DFT results

DFT (PBEsol) gives tetragonal SnScSe₂I (I4̄m2) a lowest optical phonon at the zone centre (negative if imaginary) of 26.20 cm⁻¹.